First-principles data

| crystal | symmetry | system | method | remark | result |
|---|---|---|---|---|---|
| Zr2Si | I4/mcm | - | r²SCAN | - | r2SCAN square-wire resistivity ρ (w = 8 nm, T = 300 K, any SOC correction included) 19.7 uOhm cm; electron Drude lifetime τ$_D$ at T = 300 K from r2SCAN, with spin–orbit correction if any 18.9 fs; Ziman resistivity ρ$_e$-ph at T = 77 K (r²SCAN plus SOC correction, if any) 2.44 uOhm cm; plasma energy ħω_p calculated with r2SCAN, including any SOC shift 3.55 eV; temperature coefficient of the phonon-limited resistivity at 300 K 0.380 % per K; maximum-to-minimum directional resistivity ratio from r2SCAN with any spin-orbit coupling correction 2.59 |
| orthorhombic ZrFe$_3$Si$_2$ | Pmmn, orthorhombic | - | r²SCAN | - | K$_0$ 149 GPa |
| trigonal SrTiTeO$_6$ | P312, trigonal | temperature: 300 | Boltzmann equation in PET-MAD, on a structure that the potential relaxed and DFT didn't | - | wave-like tunneling fraction of κ$_L$ at 300 K from the Boltzmann transport equation with a machine learning potential 3.00 %; relative weight of the four-phonon channel in the scattering of phonons that carry heat, from MLIP-based Boltzmann transport at 300 K 4.0 %; thermal-conductivity-weighted median phonon mean free path at 300 K from the BTE with a machine-learning interatomic potential 27.1 nm; a-axis lattice thermal conductivity at 300 K (BTE, machine-learned potential) 7.15 W m-1 K-1; κ$_{ph}$,b (300 K, MLIP + BTE) 7.15 W m-1 K-1; c-axis lattice thermal conductivity at 300 K from the Boltzmann transport equation with a machine-learned potential 3.92 W m-1 K-1 |
| tetragonal SmCuSb$_2$ | P4/nmm, tetragonal | - | r²SCAN | 4f moments left out | magnetic moment 0.0 Bohr magnetons per atom |
| MgSnAsP | Cc | temperature: 600, bands: hse06, carriers: electrons, doping: 19 | strained cells' levels (r2SCAN, without spin-orbit coupling) | - | deformation potential Ξ of the conduction band 4.4 eV |
| rhombohedral Mn$_2$Co$_4$GaGe | R$\bar{3}$m, rhombohedral | gap: HSE06, wavelength: 248, period: 100, width: 30, height: 150 | an index that was given by hand | with an index that was given by hand | wire-grid polarizer extinction ratio at 248 nm 24.5 dB; wire-grid polarizer transmittance at 248 nm 47 %; optical constant n of the film at a wavelength of 248 nm 1.61; film extinction coefficient at 248 nm 2.37 |
| Pd2AsSe | P21/c | - | r²SCAN | - | r2SCAN superconducting gap anisotropy on the Fermi surface 38 %; coherence length ξ of the defect-free superconductor calculated with the r2SCAN functional 85 nm; r2SCAN London penetration depth λ$_L$ in the clean limit 89 nm; λ$_{ep}$⟨(ħω)²⟩ with the r²SCAN functional 112 meV²; logarithmic average phonon frequency ω$_{log}$ in r2SCAN 9.2 meV |
| orthorhombic CaGdPd$_2$As$_2$ | Pmn2$_1$, orthorhombic | - | r²SCAN | - | ρ$_{calc}$ 7.85 g/cm³; E$_{hull}$ (compound itself excluded from the hull) 19 meV atom⁻¹; cohesive energy 4.50 eV atom⁻¹; electronic density of states at the Fermi level N(E$_F$) 0.40 per eV per atom |
| orthorhombic Ca$_2$ZnO$_3$ | Cmc2$_1$, orthorhombic | - | G0W0 with the Bethe-Salpeter equation (from r2SCAN) | estimated for the indirect exciton, with the direct one at 4.37 eV | calculated optical energy gap from BSE on top of G0W0 4.23 eV |
| orthorhombic HfSnO$_4$ | Pmma, orthorhombic | - | HSE06 | - | V/N 12 Å3/atom |
| orthorhombic Cd$_2$ZnS$_3$ | Cmc2$_1$, orthorhombic | temperature: 300 | r²SCAN | - | lattice thermal conductivity along [001] at 300 K obtained by solving the BTE with r2SCAN force constants 9.45 W m-1 K-1 |
| tetragonal BaMgPb | P4/nmm, tetragonal | - | r²SCAN | - | ΔH$_f$ -0.6 eV atom⁻¹ |
| Lu5Pb3 | P63/mcm | (10-12) surface | r²SCAN | - | electron work function 3.7 eV |
| cubic Cs$_3$BiO$_3$ | P2$_1$3, cubic | - | r2SCAN+rVV10 | - | ρ$_{calc}$ 5.73 g/cm³; E$_{hull}$ (compound itself excluded from the hull) -106 meV atom⁻¹; cohesive energy 3.46 eV atom⁻¹ |
| orthorhombic Dy$_3$GaS$_6$ | Cmc2$_1$, orthorhombic | - | r²SCAN | - | shear modulus μ 34 GPa; Young modulus 87 GPa |
| orthorhombic praseodymium gallate | Pnma, orthorhombic | - | r²SCAN | - | optical dielectric constant calculated with r2SCAN 4.52 |